Crystal; Functional; Computed energy band gap [eV]
cubic perovskite potassium magnesium fluoride; HSEsol; 9.4